orthorhombic AlAs2B2P (space group Imm2), (100) facet, 8.8 Å thick
functional: DFT-r2SCAN
average nearest-neighbor distance: 2.054 Å
distance between the top and bottom atomic planes of the slab: 7.535 Å
shortest nearest-neighbor distance: 1.920 Å

monoclinic Ga8N3P3Sb2 (space group Pm), neutral gallium vacancy (VGa) (site 2 of 8), 32-atom simulation cell
functional: DFT-r2SCAN
N(E) within ~0.4 eV of EF: 0.118 states/eV per atom